Calculated properties

According to r2SCAN, Ga4Al2N3As3 in P3m1, No. 156 has a density of states within about 0.4 eV of the Fermi level of 0.066 states/eV per atom.
According to PBEsol, neutral V_{Bi} in BiPd in P63/mmc, No. 194 (cell size N_atoms = 32) has a density of states within about 0.4 eV of the Fermi level of 0.517 states/eV per atom.
According to PBEsol, Si_{Ge} in IrPdGe in P4/nmm, No. 129 (1 in every 8 substituted) has a density of states within about 0.4 eV of the Fermi level of 0.679 states/eV per atom.
According to rVV10, orthorhombic WTe2 has a density of states within about 0.4 eV of the Fermi level of 0.296 states/eV per atom.